{"compound": "RhPt2Cu8", "space_group": "C2/m", "system": "(100) surface, 12.7 Å film", "method": "BEEF-vdW", "density of states within about 0.2 eV of the Fermi energy [states/eV per atom]": 0.465}
{"compound": "intermetallic Zr2PdAl", "space_group": "No. 123", "method": "r2SCAN", "density of states within about 0.2 eV of the Fermi energy [states/eV per atom]": 0.699}
{"compound": "Ni4AgAl5", "space_group": "P4/mmm", "system": "(110) surface, 6.1 Å film", "method": "r²SCAN+rVV10", "density of states within about 0.2 eV of the Fermi energy [states/eV per atom]": 0.438}
{"compound": "intermetallic MnNi5", "system": "film, in (10-10) orientation,, about 7 Å thick ({11-20} on the underlying hexagonal axes), with Pd for the outermost Ni", "method": "HSE06", "density of states within about 0.2 eV of the Fermi energy [states/eV per atom]": 0.239, "near-EF spin polarization [%]": -17.30, "highest spin moment of any atom [μB]": 4.092}
{"compound": "intermetallic CoPt", "space_group": "No. 141", "method": "LDA", "density of states within about 0.2 eV of the Fermi energy [states/eV per atom]": 1.248, "mean carrier speed at the Fermi energy [10⁵ m/s]": 3.037, "near-EF spin polarization [%]": -45.12, "highest spin moment of any atom [μB]": 1.693, "measured": "CoPt (CuAuI type, P4/mmm): ordered moment = 1.6 μB (for Co, ordered)"}
{"compound": "intermetallic SrPtGa3(100)", "space_group": "No. 63", "system": "6.3 Å film", "method": "r2SCAN", "density of states within about 0.2 eV of the Fermi energy [states/eV per atom]": 0.443}
{"compound": "tungsten molybdenum oxide (WMo2O6)", "space_group": "No. 136", "system": "(001) slab, 12.1 Å film", "method": "r²SCAN+rVV10", "density of states within about 0.2 eV of the Fermi energy [states/eV per atom]": 0.361}
{"compound": "nickel arsenide (Ni2As)", "space_group": "No. 225", "system": "(111) slab, 15.6 Å film", "method": "HSEsol", "density of states within about 0.2 eV of the Fermi energy [states/eV per atom]": 0.589}
{"compound": "intermetallic CoCu2Al3(11-20)", "space_group": "No. 156", "system": "8.2 Å film", "method": "vdW-DF-cx", "density of states within about 0.2 eV of the Fermi energy [states/eV per atom]": 0.607, "near-EF spin polarization [%]": -22.12, "highest spin moment of any atom [μB]": 1.074}
{"compound": "intermetallic AuAg4Sn", "space_group": "No. 38", "method": "r2SCAN", "density of states within about 0.2 eV of the Fermi energy [states/eV per atom]": 0.237}
{"compound": "Ti6CO2(001)", "space_group": "No. 58", "system": "4.4 Å film", "method": "HSE06", "density of states within about 0.2 eV of the Fermi energy [states/eV per atom]": 0.473}
{"compound": "intermetallic CaAu2GaAl", "space_group": "No. 119", "method": "PBEsol", "density of states within about 0.2 eV of the Fermi energy [states/eV per atom]": 0.464, "polycrystalline shear modulus in the Voigt-Reuss-Hill approximation [GPa]": 16.62, "VRH Young's modulus [GPa]": 46.81, "single-crystal elastic constant C11 [GPa]": 85.01, "single-crystal elastic constant C12 [GPa]": 77.78, "single-crystal elastic constant C13 [GPa]": 83.75}
{"compound": "calcium palladium nickel phosphide (CaPdNiP2)", "space_group": "No. 119", "system": "(100) slab, 6.0 Å film", "method": "PBEsol", "density of states within about 0.2 eV of the Fermi energy [states/eV per atom]": 0.434}
{"compound": "intermetallic RuPtNiAl3(110)", "space_group": "No. 99", "system": "6.4 Å film", "method": "HSE06", "remark": "doubtful", "density of states within about 0.2 eV of the Fermi energy [states/eV per atom]": 0.221}
{"compound": "RhAuCu2", "space_group": "P4/mmm", "method": "LDA", "density of states within about 0.2 eV of the Fermi energy [states/eV per atom]": 1.034, "mean carrier speed at the Fermi energy [10⁵ m/s]": 2.956, "single-crystal elastic constant C11 [GPa]": 261.7, "single-crystal elastic constant C12 [GPa]": 168.1, "single-crystal elastic constant C13 [GPa]": 210.6, "single-crystal elastic constant C33 [GPa]": 203.4}
{"compound": "Ta2Rh2In", "space_group": "I4/mmm", "method": "HISS", "density of states within about 0.2 eV of the Fermi energy [states/eV per atom]": 0.431}
{"compound": "intermetallic CoIn8(10-10)", "space_group": "No. 189", "system": "13.5 Å film", "method": "r2SCAN", "density of states within about 0.2 eV of the Fermi energy [states/eV per atom]": 0.516}
{"compound": "intermetallic CaLa2Ag6(10-10)", "space_group": "No. 191", "system": "7.1 Å film", "method": "r²SCAN+SOC", "remark": "doubtful", "density of states within about 0.2 eV of the Fermi energy [states/eV per atom]": 0.786}
{"compound": "scandium gallium aluminum nitride (Sc4GaAlN2)", "space_group": "No. 187", "system": "(11-20) slab, 8.0 Å film", "method": "LDA", "density of states within about 0.2 eV of the Fermi energy [states/eV per atom]": 0.680}
{"compound": "Ta2W3Si10", "space_group": "C2/m", "system": "(100) surface, 12.5 Å film", "method": "PBEsol", "density of states within about 0.2 eV of the Fermi energy [states/eV per atom]": 0.394}
{"compound": "strontium manganese carbide (SrMn2C2)", "space_group": "No. 139", "system": "(100) slab, 3.5 Å film", "method": "PBEsol", "density of states within about 0.2 eV of the Fermi energy [states/eV per atom]": 0.658, "near-EF spin polarization [%]": -3.19, "highest spin moment of any atom [μB]": 1.325}
{"compound": "1T-TaTe2", "space_group": "P-3m1", "method": "LDA (VWN)", "density of states within about 0.2 eV of the Fermi energy [states/eV per atom]": 0.621, "mean carrier speed at the Fermi energy [10⁵ m/s]": 4.905}
{"compound": "palladium gold silicide (Pd2AuSi4)", "space_group": "No. 166", "system": "(10-11) slab, 10.0 Å film", "method": "r²SCAN+SOC", "density of states within about 0.2 eV of the Fermi energy [states/eV per atom]": 0.306}
{"compound": "intermetallic Ti4RhCo", "space_group": "No. 123", "method": "HSE06", "density of states within about 0.2 eV of the Fermi energy [states/eV per atom]": 0.480, "near-EF spin polarization [%]": 13.06, "highest spin moment of any atom [μB]": 1.615}
{"compound": "intermetallic VPt4(110)", "space_group": "No. 87", "system": "13.0 Å film", "method": "HSE06", "density of states within about 0.2 eV of the Fermi energy [states/eV per atom]": 0.832}
{"compound": "intermetallic YbAu2", "space_group": "No. 139", "method": "HSE06", "density of states within about 0.2 eV of the Fermi energy [states/eV per atom]": 0.356, "mean carrier speed at the Fermi energy [10⁵ m/s]": 6.794}
{"compound": "Ti2Ga", "space_group": "Cmcm", "system": "(001) surface, 6.8 Å film", "method": "mBEEF", "density of states within about 0.2 eV of the Fermi energy [states/eV per atom]": 1.377}
{"compound": "intermetallic ZrPdNiSn", "space_group": "No. 216", "method": "vdW-DF3-opt2", "density of states within about 0.2 eV of the Fermi energy [states/eV per atom]": 0.521, "mean carrier speed at the Fermi energy [10⁵ m/s]": 4.132}
{"compound": "intermetallic MnCo2", "space_group": "No. 63", "method": "LDA", "density of states within about 0.2 eV of the Fermi energy [states/eV per atom]": 1.200}
{"compound": "USiS(100)", "space_group": "No. 129", "system": "7.4 Å film", "method": "r2SCAN", "density of states within about 0.2 eV of the Fermi energy [states/eV per atom]": 0.486, "near-EF spin polarization [%]": 77.55, "highest spin moment of any atom [μB]": 2.279}
{"compound": "LaIrAl3", "space_group": "I4mm", "system": "(100) surface, 4.3 Å film", "method": "LDA (VWN)", "density of states within about 0.2 eV of the Fermi energy [states/eV per atom]": 0.689}
{"compound": "intermetallic MgPt5Al2(100)", "space_group": "No. 139", "system": "8.0 Å film", "method": "r2SCAN", "density of states within about 0.2 eV of the Fermi energy [states/eV per atom]": 0.417}